First-principles data

r²SCAN+D4 run on ScGeTe₄ (P1̄), (001) surface finished: ionisation energy = 5.2 eV
r2SCAN run on La₂SeS₂ (P3̄m1), (0001) surface finished: ionisation energy = 6.3 eV
r2SCAN run on AgIn₃As₂Se₂ (P4̄m2), (001) surface finished: ionisation energy = 5.8 eV
r²SCAN+U run on Ba₂CrNbO₆ (P6₃/mmc), (112̄0) surface finished: ionisation energy = 5.1 eV
r2SCAN run on hexagonal perovskite Ba₅Nb₄O₁₅, (0001) surface finished: ionisation energy = 5.1 eV
r2SCAN run on Cs₆Ni₅F₁₆ (Cmce), (010) surface finished: ionisation energy = 4.5 eV
r2SCAN run on BeHgSi₂Sb₄ (I4̄), (100) surface finished: ionisation energy = 4.8 eV
r2SCAN run on Ba₂BiNbO₆ (R3̄), (112̄0) surface finished: ionisation energy = 5.7 eV
r²SCAN+rVV10 run on cubic dithallium trioxide, (111) surface finished: ionisation energy = 6.5 eV
r²SCAN+rVV10 run on YSc₃O₆ (Ia3̄), (111) surface finished: ionisation energy = 6.1 eV
r²SCAN+rVV10 run on Al₂Se₅ (C2/m), (201̄) surface finished: ionisation energy = 5.6 eV
r²SCAN+rVV10 run on NaErTi2O6 (Pmc21), (100) surface (remark: 4f levels left out) finished: ionisation energy = 5.8 eV